Calculated properties

r2SCAN run on Ti3SiC2 on Ge(110) finished: interfacial energy per unit area (γ_int) = -0.60 J/m²